First-principles data

Calculations on tetragonal Bi2 O8 Sb1 V1 [I4̄, tetragonal] ((1+1) SL) with SevenNet-l3i5 (machine-learned potential) yield a VRH shear modulus G of 23.19 GPa, an isotropic Young's modulus in the Voigt–Reuss–Hill (VRH) scheme of 65.30 GPa, a maximum zone-centre vibrational frequency of the computational cell of 733.1 cm⁻¹, a Poisson's ratio from the Hill-averaged bulk and shear moduli of 0.408, a polycrystalline longitudinal sound velocity of 4.524 km/s and a vt (polycrystal) of 1.781 km/s.

With DFT-HSE06, we obtain for orthorhombic Se3 Ta1 Te1 [Ama2, orthorhombic] a DOS near EF (about ±0.4 eV) of 0.230 states/eV per atom.

Calculations on orthorhombic Hf-Zr-Ga-Sn compound HfZrGa₂Sn₄ [Cmme, orthorhombic] ((2+2) SL) with DFT-r2SCAN yield an avg. distance from Hf to its 12 NNs of 3.121 Å.

With mBEEF, we obtain for a 2D sheet of PbZnSe₂ (lead zinc selenide) (bilayer, 180° twist, Se on top of Se) (remark: doubtful) a WF of 2.71 eV.

With PBEsol+DMFT, we obtain for Ti2GaC MAX phase [P63/mmc] a calculated band gap of 0.00 eV.

Calculations on monoclinic Au1 Ge1 In1 S2 Se2 [C2, monoclinic] ((1+1) SL) with DFT-PBEsol yield a cell volume per atom of 23.6 Å^3/atom.

Calculations on rhombohedral Sc-Os-Ru-Co compound Sc₄Os₃Ru₃Co₂ [R3̄m, rhombohedral] ((1+1) SL) with LDA (VWN) yield a DOS near EF (about ±0.4 eV) of 1.062 states/eV per atom, a spin polarization near the Fermi level of -10.12 % and a largest single-site spin moment (m_max) of 0.386 Bohr magnetons.

Calculations on tetragonal Al₂Te₃ (aluminum telluride) [I4₁md, tetragonal] with DD-PBE0 yield a calculated band gap of 2.55 eV. Experiment gives Al2Te3 (phase not stated) a band gap of 2.5 eV.

With BEEF-vdW, we obtain for a sheet of GaTeSiAs (remark: doubtful) an ionization potential (IP) of 5.59 eV.

Calculations on orthorhombic TaWAs₂ (tantalum tungsten arsenide) [Pmc2₁, orthorhombic] ((1+1) SL) with PET-OMat-S (machine-learned potential) yield a VRH shear modulus G of 72.38 GPa, an isotropic Young's modulus in the Voigt–Reuss–Hill (VRH) scheme of 188.8 GPa, a maximum zone-centre vibrational frequency of the computational cell of 255.2 cm⁻¹, a Poisson's ratio from the Hill-averaged bulk and shear moduli of 0.304, a polycrystalline longitudinal sound velocity of 4.564 km/s and a vt (polycrystal) of 2.420 km/s.

With DFT (LDA), we obtain for monoclinic Ti-Cu-Ag compound Ti₂Cu₃Ag₃ [P2₁/m, monoclinic] ((2+2) SL) (remark: doubtful: it includes the strain energy of another functional's geometry) a formation energy per atom of 0.04 eV atom⁻¹.

With PET-OMat-S (machine-learned potential), we obtain for tetragonal V-Cr compound VCr₂ [I4/mmm, tetragonal] a cell volume per atom of 12.1 Å^3/atom.

Calculations on orthorhombic Mo-Pt-Co compound MoPt₂Co [Cmcm, orthorhombic] with optB88-vdW yield a DOS near EF (about ±0.4 eV) of 1.053 states/eV per atom, a spin polarization near the Fermi level of -14.60 % and a largest single-site spin moment (m_max) of 0.613 Bohr magnetons.

Calculations on tetragonal Ti-Ir-Cu compound TiIr₂Cu [P4/mmm, tetragonal] with DFT-r2SCAN yield a formation energy per atom of -0.57 eV atom⁻¹.

With SG4, we obtain for Ni4AlGaSi2Ge4 [P1] (1 + 1 superlattice) a DOS near EF (about ±0.4 eV) of 0.256 states/eV per atom.

With r2SCAN+rVV10, we obtain for a 2D sheet of B1 Se1 an electron affinity χ of 2.92 eV.

Calculations on tetragonal Cr-Pt compound CrPt [P4/mmm, tetragonal] with DFT-PBEsol yield a cell volume per atom of 13.2 Å^3/atom.

Calculations on tetragonal Sr-La-Au-Sn compound SrLaAu₄Sn₄ [P4mm, tetragonal] ((1+1) SL) with rev-vdW-DF2 yield a calculated band gap of 0.00 eV.

Calculations on hexagonal CoPd₂InSb (cobalt palladium indium antimonide) [P6̄m2, hexagonal] with DFT-r2SCAN (remark: doubtful) yield a magnetization M of 0.17 μB per atom.

With DFT-HSE06, we obtain for tetragonal As1 Se1 U1 [P4/nmm, tetragonal] a calculated band gap of 0.00 eV. In the lab, As1 Se1 U1 (P4/nmm) shows a band gap of 0 eV (PbFCl type, metallic, no gap).

With r2SCAN+SOC, we obtain for HfRuSi [P-6m2] a formation energy per atom of -0.72 eV atom⁻¹.

Calculations on rhombohedral Ni-Au-Ag compound NiAuAg₂ [R3m, rhombohedral] with DFT-PBEsol yield a cell volume per atom of 15.2 Å^3/atom.

Calculations on a 2D sheet of Ag2 Br1 I1 (2L, θ = 180°, I-over-hollow registry) with r2SCAN+D3(BJ) yield a calculated smallest direct gap of 1.659 eV.

Calculations on a 2D sheet of Cl1 Cr1 S1 (bilayer, 180° twist, Cl on top of Cl) with HISS (remark: doubtful) yield an ionization potential (IP) of 8.49 eV.